| Crystal | Space group | Case | Functional | Remark | Quadrupole coupling eQVzz/h of ⁶⁹Ga [MHz] | Net spin on the atom (in its Voronoi cell) [electrons] |
|---|---|---|---|---|---|---|
| β-Ga2O3 | C2/m | C on O's site, charge +3, spin 1/2, on the O site with 3 Ga at a mean 1.91 Å, about C1 symmetry, nucleus: Ga with 5 O at 1.90 to 2.01 Å, 3.41 Å from the atom with the most spin | PBEsol on HSE06 geometries | this charge is never the stable one | 29.6 | 0.008 |
| wurtzite GaN | P63mc, no. 186 | gallium antisite on the nitrogen site (GaN), charge 0, spin 1, about C3v symmetry, nucleus: Ga with 3 N at 1.96 to 1.97 Å and 1 Ga at 2.22 Å, 2.22 Å from the atom with the most spin | r2SCAN on HSE06 geometries | - | -23.4 | 0.005 |